SevenNet-l3i5 (machine-learned potential) gives the (110) face of zinc-blende SiGe (hydrogen-terminated film, 9.9 Å thick) a surface energy γ relative to the bulk crystal and gas-phase H2 of 0.281 J/m2.
PBEsol gives the (111) face of germanium (hydrogen-terminated film, 6.7 Å thick) (remark: doubtful: it includes the strain energy of another functional's geometry) a surface energy γ relative to the bulk crystal and gas-phase H2 of 0.266 J/m2.
PBE+D3 predicts that the (10-10) face of 4H-carborundum (hydrogen-terminated film, 5.3 Å thick) (remark: doubtful: it includes the strain energy of another functional's geometry) has a surface energy γ relative to the bulk crystal and gas-phase H2 of 0.040 J/m2.
rSCAN gives the (110) face of elemental silicon (hydrogen-terminated film, 3.8 Å thick) a surface energy γ relative to the bulk crystal and gas-phase H2 of 0.106 J/m2.
LDA gives the (110) surface of SnGe in F-43m (11.0 Å film, hydrogen-capped) (remark: doubtful: it includes the strain energy of another functional's geometry) a surface energy γ relative to the bulk crystal and gas-phase H2 of 0.374 J/m2.